a-InGaZnO4 obtained at a quenching rate of 270 K ps⁻¹, Zn atom (neighbours O at 1.86, 1.95 and 2.10 Å; H at 1.69 Å; nearest metal Zn at 2.70 Å; 1.69 Å from the defect) at an O vacancy holding one H (charge 0; as H on metal; the missing O was bonded to 1 In and 3 Zn; nearest metals Zn at 1.9 Å, Zn at 2.1 Å, Zn at 2.3 Å, In at 2.5 Å and Ga at 3.7 Å) | HSE06 on r²SCAN geometries (remark: not checked against measurements; a learned potential made the glass; the structure isn't a minimum in HSE06; the isotropic part lacks core polarization; this form is never the stable one in HSE06) | isotropic ⁶⁷Zn hyperfine coupling 14.5 MHz | principal ⁶⁷Zn hyperfine value (smallest in size) 13.5 MHz | principal ⁶⁷Zn hyperfine value (middle in size) 13.7 MHz | principal ⁶⁷Zn hyperfine value (largest in size) 16.4 MHz
amorphous In-Ga-Zn oxide (In:Ga:Zn = 3:1:1), Zn atom (neighbours O at 1.93, 2.06, 2.07 and 2.08 Å; nearest metal In at 3.06 Å; 3.12 Å from the defect) at an O vacancy holding one H (charge 0; as H on metal; the missing O was bonded to 2 In and 2 Zn; nearest metals Zn at 1.9 Å, In at 2.3 Å, In at 2.3 Å, Zn at 2.5 Å and Zn at 3.1 Å) | LAK on r²SCAN geometries (remark: not checked against measurements; a learned potential made the glass; it may ionize in a larger cell; the isotropic part lacks core polarization; this form is never the stable one in HSE06) | isotropic ⁶⁷Zn hyperfine coupling 77.9 MHz | principal ⁶⁷Zn hyperfine value (smallest in size) 73.5 MHz | principal ⁶⁷Zn hyperfine value (middle in size) 75.2 MHz | principal ⁶⁷Zn hyperfine value (largest in size) 85.0 MHz
a-In–Ga–Zn–O with cation ratio In:Ga:Zn = 4:2:3, Zn atom (neighbours O at 1.94, 1.95, 1.98 and 2.35 Å; nearest metal Ga at 2.87 Å; 1.92 Å from the defect) at an O vacancy with one H 3.1 Å away (charge 0; as H on metal; the missing O was bonded to 1 In, 1 Ga and 2 Zn; the metals nearest to the vacant site are Zn at 1.9 Å, In at 2.2 Å, In at 2.4 Å, Ga at 2.7 Å and Ga at 3.4 Å) | LAK on r²SCAN geometries (remark: not checked against measurements; a learned potential made the glass; it may ionize in a larger cell; the isotropic part lacks core polarization; this form is never the stable one in HSE06) | isotropic ⁶⁷Zn hyperfine coupling 68.2 MHz | principal ⁶⁷Zn hyperfine value (smallest in size) 64.2 MHz | principal ⁶⁷Zn hyperfine value (middle in size) 65.4 MHz | principal ⁶⁷Zn hyperfine value (largest in size) 75.0 MHz
a-In–Ga–Zn–O with cation ratio In:Ga:Zn = 3:2:1, Zn atom (neighbours O at 1.98, 2.01, 2.09 and 2.28 Å; H at 1.74 Å; nearest metal Ga at 3.19 Å; 1.74 Å from the defect) at an O vacancy with one H 2.8 Å away (charge 0; as H on metal; the missing O was bonded to 1 In, 1 Ga and 2 Zn; the metals nearest to the vacant site are Ga at 2.0 Å, In at 2.0 Å, Zn at 2.2 Å, Zn at 2.5 Å and In at 3.6 Å) | DFT-r2SCAN (remark: not checked against measurements; a learned potential made the glass; it may ionize in a larger cell; the isotropic part lacks core polarization; this form is never the stable one in HSE06) | isotropic ⁶⁷Zn hyperfine coupling -18.2 MHz | principal ⁶⁷Zn hyperfine value (smallest in size) -15.6 MHz | principal ⁶⁷Zn hyperfine value (middle in size) -17.9 MHz | principal ⁶⁷Zn hyperfine value (largest in size) -21.2 MHz
amorphous gallium zinc oxide with an atomic Ga:Zn ratio of 1:5, Zn atom (neighbours O at 1.94, 1.97, 2.04 and 2.05 Å; nearest metal Ga at 3.18 Å; 5.08 Å from the defect) at an O vacancy holding one H (charge 0; as H on metal; the missing O was bonded to 2 Ga and 1 Zn; nearest metals Ga at 1.9 Å, Ga at 2.1 Å, Zn at 2.5 Å, Zn at 2.8 Å and Zn at 2.8 Å) | LAK on r²SCAN geometries (remark: not checked against measurements; a learned potential made the glass; it may ionize in a larger cell; the isotropic part lacks core polarization; this form is never the stable one in HSE06) | isotropic ⁶⁷Zn hyperfine coupling 7.0 MHz | principal ⁶⁷Zn hyperfine value (smallest in size) 6.6 MHz | principal ⁶⁷Zn hyperfine value (middle in size) 6.8 MHz | principal ⁶⁷Zn hyperfine value (largest in size) 7.7 MHz